Calculated properties

CuGeAsTe (R3m, #160); Boltzmann equation in the hybrid HSE06; relative coherence contribution to the lattice thermal conductivity at 300 K (BTE, HSE06) 0.41 %; mean phonon Γ/ω (HSE06, 300 K) 0.9 %